First-principles data

According to GGA-PBE, HfW3N4 [Cmmm] has a volume of 10.6 Å³/atom. According to DFT-LDA, C1 Ge8 Sn3 [#6] has a density of states within about 0.4 eV of the Fermi level of 0.148 states/eV per atom.